Calculated properties

When a sheet of WOF3 is calculated with N12, the average DOS within approximately ±0.4 eV of the Fermi level is 0.584 states/eV per atom. When the Cr-Mn-Fe-Ga compound CrMnFeGa (space group No. 216) is calculated with r2SCAN, the average DOS within approximately ±0.4 eV of the Fermi level is 0.686 states/eV per atom. We ran LDA on C substituting for N (site 3 of 3) in AlB3N3As (space group Pm) (1 in 12) and found that its average DOS within approximately ±0.4 eV of the Fermi level is 0.107 states/eV per atom. When the La-Rh-Co-Au compound La₆Rh₂CoAu (space group No. 146) is calculated with optB86b-vdW, the average DOS within approximately ±0.4 eV of the Fermi level is 0.851 states/eV per atom. When Ga substituting for Al in Ti2AlN (space group P63/mmc) (1 in 8) is calculated with PBEsol, the average DOS within approximately ±0.4 eV of the Fermi level is 0.440 states/eV per atom. We ran LDA on the Rh-Pt-In compound Rh₂PtIn (space group No. 123) and found that its average DOS within approximately ±0.4 eV of the Fermi level is 0.962 states/eV per atom. We ran PBEsol on a neutral vacancy on the La sublattice (site 5 of 5) in La-In-Sn compound La₁₄InSn (space group No. 123) (32 atoms per supercell) and found that its average DOS within approximately ±0.4 eV of the Fermi level is 1.333 states/eV per atom. When a neutral Al-on-Y antisite (next to 16 Al) in Y2CuAl7 (space group P4mm) (30-atom cell) is calculated with PBEsol, the average DOS within approximately ±0.4 eV of the Fermi level is 0.349 states/eV per atom.